First-principles data

| Crystal | Symmetry | System | experiment | Functional | Remark | Calculated electronic band gap [eV] |
|---|---|---|---|---|---|---|
| trigonal MnFe2 | P-3m1, #164 | biaxial ε_∥ = -0.75%, (0001) plane | - | WC | - | 0.00 |
| PbHg2ZnTe4 | Pmm2 | +1% biaxial strain in the (001) plane | - | HSE | - | 0.70 |
| ordered In0.5Ga0.5Se | - | two-dimensional (2D) nanosheet | - | r²SCAN | - | 1.93 |
| rhombohedral Cu3NbSe3S | R3m, #160 | biaxial ε_∥ = +2%, (11-20) plane | - | GGA-PBE | - | 1.37 |
| tetragonal HfTiSi2O8 | I-4m2, #119 | - | - | WC | - | 2.55 |
| RbF | - | two-dimensional (2D) nanosheet | - | HSE | - | 6.19 |
| tetragonal Sc2In2AlN5 | I4mm, #107 | - | - | SCAN | - | 0.60 |
| Li2SbNbO6 | R-3 | +0.75% uniaxial strain along [0001] | - | WC | - | 2.82 |
| B2 MnNi | - | - | MnNi (L1_0, P4/mmm): band gap = 0 eV (a metal, no gap) | GGA-PBEsol | not the ground state | 0.00 |
| tetragonal La2IrIn8 | P4/mmm, #123 | biaxial ε_∥ = +3.6%, (001) plane | - | r²SCAN | - | 0.00 |
| barium monoferrite (BaFe2S4) | - | - | - | GGA-PBE | - | 0.52 |
| HfPtSe4 | C2/m | -1% biaxial strain in the (100) plane | - | rev-vdW-DF2 | - | 0.00 |